We ran hybrid DFT (HSE06) on a selenium divacancy (VSe–VSe) in zincblende ZnSe (global-minimum configuration found for each charge state) (remark: it may have changed its form; not checked against measurements) and found that its ΔEf (q = 0) at a hydrostatic volume change ΔV/V0 = -1.5% is -190 meV.

We ran hybrid DFT (HSE06) on a magnesium-on-aluminum substitution next to a lithium-on-aluminum substitution (MgAl–LiAl) in w-AlN (global-minimum configuration found for each charge state) (remark: the pair may not be bound; not checked against measurements) and found that its ΔEf (q = -2, EF = E_VBM) at a hydrostatic volume change ΔV/V0 = -1.5% is 170 meV, its ΔEf (q = -2, EF = E_VBM) at a hydrostatic volume change ΔV/V0 = +1.5% is -180 meV, its change in defect formation energy at -2% biaxial strain in the (001) plane for charge state -2, with the Fermi level at the VBM is 850 meV, its change in defect formation energy at +2% biaxial strain in the (001) plane for charge state -2, with the Fermi level at the VBM is -940 meV, its change in defect formation energy at -1% strain under uniaxial stress along [100] for charge state -2, most favorable orientation, Fermi level at the VBM is 162 meV and its change in defect formation energy at +1% strain under uniaxial stress along [100] for charge state -2, most favorable orientation, Fermi level at the VBM is -171 meV.

We ran hybrid DFT (HSE06) on a strontium-on-hafnium substitution next to a nitrogen-on-oxygen substitution (SrHf–NO) in HfZrO4 in Pc, monoclinic (chemically ordered alloy, most stable configuration at every charge state) (remark: not checked against measurements) and found that its ΔEf (q = +1, EF = E_VBM) at a hydrostatic volume change ΔV/V0 = -1.5% is 297 meV, its ΔEf (q = +1, EF = E_VBM) at a hydrostatic volume change ΔV/V0 = +1.5% is -298 meV, its change in defect formation energy at -2% biaxial strain in the (001) plane for charge state +1, with the Fermi level at the VBM is 329 meV, its change in defect formation energy at +2% biaxial strain in the (001) plane for charge state +1, with the Fermi level at the VBM is -370 meV, its change in defect formation energy at -1% strain under uniaxial stress along [100], charge state +1, Fermi level at the VBM is 97 meV and its change in defect formation energy at +1% strain under uniaxial stress along [100], charge state +1, Fermi level at the VBM is -98 meV.

When Hf on Al's site next to a vacancy of O in θ-Al2O3 in C2/m (in its lowest form at each charge) is calculated with hybrid DFT (HSE06) (remark: not checked against measurements), the ΔEf (q = -1, EF = E_VBM) at a hydrostatic volume change ΔV/V0 = -1.5% is 157 meV, the ΔEf (q = -1, EF = E_VBM) at a hydrostatic volume change ΔV/V0 = +1.5% is -160 meV, the change in defect formation energy at -2% biaxial strain in the (001) plane for charge state -1, with the Fermi level at the VBM is 478 meV, the change in defect formation energy at +2% biaxial strain in the (001) plane for charge state -1, with the Fermi level at the VBM is -529 meV, the change in defect formation energy at -1% strain under uniaxial stress along [100], charge state -1, Fermi level at the VBM is -1 meV and the change in defect formation energy at +1% strain under uniaxial stress along [100], charge state -1, Fermi level at the VBM is 1 meV.